DFT results

compound & symmetry & case & theory & remark & E$_{form}$ (E$_{F}$ at midgap) [eV] \\
\hline
Y$_{2}$Hf$_{2}$O$_{5}$Se$_{2}$ & I4/mmm, no. 139 & F replacing O, Wyckoff site 8g, x = 0, y = 0.5, z = 0.1, growth conditions minimizing the defect's E$_{form}$ & r2SCAN with HSE06 band edges & - & 0.50 \\
TeSeO$_{4}$ & Cc, no. 9 & Sn replacing Te, growth conditions most conducive to defect formation & r2SCAN with HSE06 band edges & further charges may be stable & 1.15 \\
Rh2O3(II)-type gallium sesquioxide & - & Ga self-interstitial, growth conditions most conducive to defect formation & r2SCAN with HSE06 band edges & - & 1.82 \\
CaV$_{2}$O$_{6}$ (calcium metavanadate) & C2/m, no. 12 & Cl replacing O, 4i site, fractional coordinates 0.09, 0, 0.73, growth regime where this defect forms most readily & r2SCAN with HSE06 band edges & - & 0.43 \\
NaLi3SiO4 & I41/a & Al on Si's site, in the growth that favours it most & r2SCAN with HSE06 band edges & further charges may be stable & -0.09 \\
Cd$_{5}$TeS$_{4}$ & I-4m2, no. 119 & Te self-interstitial, growth conditions most conducive to defect formation & r2SCAN+rVV10 with HSE06 band edges & - & 1.85 \\
In$_{6}$WO$_{12}$ & R-3, no. 148 & W-on-In antisite, growth conditions most conducive to defect formation & r2SCAN with HSE06 band edges & further charges may be stable & -2.94 \\
Ca$_{3}$Zn$_{3}$Te$_{2}$O$_{12}$ garnet & - & Al replacing Zn, growth conditions most conducive to defect formation & r2SCAN with HSE06 band edges & further charges may be stable & -0.60 \\
BaGe2O5 & Cmce & Al on Ge's site, site 8f at 0 0.17 0.82, in the growth that favours it most & r2SCAN with HSE06 band edges & further charges may be stable & 0.73 \\
Zn$_{2}$SiO$_{4}$ (zinc orthosilicate) & I-42d, no. 122 & Zn self-interstitial, growth conditions most conducive to defect formation & r2SCAN with HSE06 band edges & further charges may be stable & 1.17 \\
BaGeTeO6 & P-6c2 & Ni on Te's site, in the growth that favours it most & r2SCAN with HSE06 band edges & further charges may be stable & 3.68 \\
Ba$_{3}$MgTa$_{2}$O$_{9}$ (barium magnesium tantalum oxide) & P-3m1, no. 164 & La replacing Ba, under growth conditions most conducive to the defect, on the 1a site at (0, 0, 0) & r2SCAN with HSE06 band edges & further charges may be stable & -1.32 \\
Mg3(BO3)F3 & P63/m & F on O's site, in the growth that favours it most & r2SCAN with HSE06 band edges & - & 0.81 \\
weberite-type Y$_{3}$TaO$_{7}$ & C222$_{1}$, no. 20 & W replacing Ta, growth conditions most conducive to defect formation & r2SCAN with HSE06 band edges & further charges may be stable & -0.30 \\
WO3 & Pbcn & Nd on W's site, in the growth that favours it most & r2SCAN with HSE06 band edges & further charges may be stable & 6.07 \\
rutile TiO2 & P42/mnm & Pt on Ti's site, in the growth that favours it most & r2SCAN with HSE06 band edges & - & 0.42 \\